DFT results

According to r²SCAN, ScZrSi₃ (Pmmn) has a calculated band gap of 0.00 eV.